Computed values

We ran r²SCAN on ZrC (P63/mmc) and found that its net magnetic moment is 0.00 μB per atom. We ran r²SCAN on Li5Pd6Pb3 (Cm) and found that its net magnetic moment is 0.00 μB per atom. When lanthanum chromium nitride (La3CrN5) (I4/mcm) is calculated with r²SCAN, the net magnetic moment is 0.00 μB per atom. We ran HSEsol on K2MgCdAs2 (Ibam) and found that its net magnetic moment is 0.00 μB per atom. We ran r²SCAN on Co2As (P-62m) (remark: the magnetic order is undecided) and found that its net magnetic moment is 0.60 μB per atom. When Mg7Pd intermetallic (C2/m) is calculated with r²SCAN, the net magnetic moment is 0.00 μB per atom. We ran r²SCAN on lithium iron niobium oxide (LiFe2NbO6) (Fdd2) and found that its net magnetic moment is 0.00 μB per atom. We ran PBE on tungsten phosphide (P-6m2) and found that its net magnetic moment is 0.00 μB per atom. When Cs2Zr(BO3)2 (R-3m) is calculated with r²SCAN+rVV10, the net magnetic moment is 0.00 μB per atom. When boron arsenate (I-42m) is calculated with r²SCAN+rVV10, the net magnetic moment is 0.00 μB per atom. When lithium copper fluoride (LiCuF4) (P21/c) is calculated with r²SCAN+rVV10, the net magnetic moment is 0.00 μB per atom. We ran PBE on WC-type molybdenum phosphide and found that its net magnetic moment is 0.00 μB per atom. We ran r²SCAN+rVV10 on RbAu2Se2 (C2/m) and found that its net magnetic moment is 0.00 μB per atom. We ran PBE on SrPdPb (Pnma) and found that its net magnetic moment is 0.00 μB per atom. When orthorhombic sodium perchlorate (Cmcm) is calculated with PBE0, the net magnetic moment is 0.00 μB per atom. We ran r²SCAN on gadolinium monoxide (Fm-3m) and found that its net magnetic moment is 0.00 μB per atom. We ran r²SCAN on HfPt intermetallic (Pnma) and found that its net magnetic moment is 0.00 μB per atom. When Mo4Ni3Ga2 intermetallic (I4/mmm) is calculated with PBE, the net magnetic moment is 0.00 μB per atom. When LiSiBO4 (I-4) is calculated with r²SCAN, the net magnetic moment is 0.00 μB per atom. We ran r²SCAN on chalcopyrite silver indium selenide and found that its net magnetic moment is 0.00 μB per atom. When chromium tungsten oxide (CrWO4) (I41md) is calculated with r²SCAN (remark: the magnetic order is undecided), the net magnetic moment is 0.67 μB per atom. We ran r²SCAN on KNdSiS4 (P21) (remark: 4f moments left out) and found that its net magnetic moment is 0.00 μB per atom. We ran r²SCAN on Cu2PdF6 (P21) and found that its net magnetic moment is 0.00 μB per atom. When lutetium nickel phosphide (LuNiP) (Pnma) is calculated with r²SCAN, the net magnetic moment is 0.00 μB per atom. We ran r²SCAN on NaTcO(PO4) (Pna21) and found that its net magnetic moment is 0.38 μB per atom. When Ga3V(OH)12 (P1) is calculated with r²SCAN+rVV10 (remark: the magnetic order is undecided), the net magnetic moment is 0.07 μB per atom. When cerium cobalt nickel silicide (CeCo2Ni2Si) (Amm2) is calculated with r²SCAN, the net magnetic moment is 0.35 μB per atom. When KBSe3 (Cc) is calculated with r²SCAN+rVV10, the net magnetic moment is 0.00 μB per atom. When scandium cobalt beryllium boride (ScCo3BeB) (P6/mmm) is calculated with r²SCAN, the net magnetic moment is 0.32 μB per atom. When lithium barium antimonide (LiBaSb) (P-6m2) is calculated with HSEsol, the net magnetic moment is 0.00 μB per atom. We ran r²SCAN on rhenium aluminum silicide (ReAlSi) (P4/mmm) and found that its net magnetic moment is 0.00 μB per atom. We ran r²SCAN+U on cubic cesium manganese fluoride (Pm-3m) and found that its net magnetic moment is 0.00 μB per atom.